intermetallic MgNiBi (No. 129) by DFT (r2SCAN) → states at the Fermi level 0.46 per eV per atom
intermetallic Ba2PdCu (No. 11) by DFT (r2SCAN) → formation energy -0.30 eV per atom
calcium palladium germanide Ca3Pd2Ge4 (No. 12) by DFT (r2SCAN) → formation energy -0.73 eV per atom
actinium nickel gallium oxide Ac3Ni2GaO9 (No. 164) by r²SCAN+U → magnetisation 0.13 T, spin polarisation at Fermi level 100 %